Calculated properties

Calculations on Cd incorporated on the Nb sublattice in ζ-Nb2O5 with r2SCAN meta-GGA yield a net atomic charge of Cd from Bader analysis, defect charge state +3 of 1.42 e, a net atomic charge of Cd from Bader analysis, defect charge state +2 of 1.42 e, a net atomic charge of Cd from Bader analysis, defect charge state +1 of 1.42 e and a net atomic charge of Cd from Bader analysis, defect charge state -3 of 1.42 e.